DFT results

[r²SCAN] monoclinic Ca2 Fe1 O6 Pd1 (P2₁/c) (remark: not an altermagnet): spin polarisation of the current along its most favourable direction = 0.00 %, maximum altermagnetic spin splitting = 0.00 eV, mean altermagnetic band splitting = 0.000 eV
[r²SCAN+U] orthorhombic Fe1 Mg1 O10 Ti4 (Amm2) (remark: not an altermagnet): spin polarisation of the current along its most favourable direction = 0.00 %, maximum altermagnetic spin splitting = 0.00 eV, mean altermagnetic band splitting = 0.000 eV
[r²SCAN+U] monoclinic Co2 O8 Te3 (C2/c) (remark: not an altermagnet): spin polarisation of the current along its most favourable direction = 0.00 %, maximum altermagnetic spin splitting = 0.00 eV, mean altermagnetic band splitting = 0.000 eV
[r²SCAN] tetragonal Fe1 Mn2 (I4/mmm) (remark: not an altermagnet): spin polarisation of the current along its most favourable direction = 0.00 %, maximum altermagnetic spin splitting = 0.00 eV, mean altermagnetic band splitting = 0.000 eV
[r²SCAN] hexagonal MnNiGa (P63/mmc) (remark: not an altermagnet): spin polarisation of the current along its most favourable direction = 0.00 %, maximum altermagnetic spin splitting = 0.00 eV, mean altermagnetic band splitting = 0.000 eV
[r²SCAN] orthorhombic Fe1 K1 Na2 O3 (Pnma) (remark: not an altermagnet): spin polarisation of the current along its most favourable direction = 0.00 %, maximum altermagnetic spin splitting = 0.00 eV, mean altermagnetic band splitting = 0.000 eV